DFT results

Compound & Space group & Method & Remark & Magnetic moment [μB per atom] \\
\hline
AlPS$_{4}$ & I$\bar{4}$ & HSE06+D3 & - & 0.0 \\
CsSb & Cmcm & HSE06+D3 & - & 0.0 \\
ScFe$_{15}$CaGe$_{7}$O$_{32}$ & P1 & r2SCAN+U & the magnetic order is undecided & 0.1 \\
sodium actinium selenide NaAcSe$_{2}$ & R$\bar{3}$m & PBE0 & - & 0.0 \\
copper beryllium oxide Cu$_{13}$BeO & P$\bar{3}$m1 & r2SCAN & - & 0.0 \\
intermetallic NiGa & Cmcm & r2SCAN & - & 0.0 \\
cadmium zinc iodide Cd$_{2}$Zn$_{3}$I$_{8}$ & P2$_{1}$/m & r2SCANh & - & 0.0 \\
Os$_{2}$La$_{5}$Si$_{2}$Sb$_{2}$O$_{3}$Br & P4/nmm & r2SCAN+rVV10 & - & 0.0 \\
GaMgSiN$_{3}$ & P2$_{1}$ & HSE06 & - & 0.0 \\
In2AlN3 & Imm2 & r2SCAN & - & 0.0 \\
zinc hafnium telluride ZnHfTe & P4/nmm & r2SCAN+rVV10 & - & 0.1 \\
ScB2C & P42/mbc & r2SCAN & - & 0.0 \\